We ran PBEsol on HSE06 geometries on the chlorine–silicon complex (Cl(O)–Si(Zr)) in monoclinic ZrO₂ (charge 0, spin 1/2, on the O site with 3 Zr at a mean 2.09 Å, about C1 symmetry, nucleus: Zr with 7 O at 2.07 to 2.27 Å, 3.18 Å from the atom with the most spin) (remark: hardly checked against measurements for such a metal; this charge is never the stable one; the orbital term is left out, and may be large; the isotropic part lacks core polarization) and found that its ⁹¹Zr anisotropic hyperfine coupling constant b (A∥ = a + 2b) is -6.68 MHz.